Calculated properties

HSE06 gives rubidium hexafluoronickelate(IV) (Rb$_{2}$NiF$_{6}$) (space group Fm$\bar{3}$m, cubic) a calculated min. direct gap of 4.67 eV.
r2SCAN+rVV10 gives Na$_{2}$LiAlF$_{6}$ (space group R3, rhombohedral) a static ε$_{r}$ of 5.0.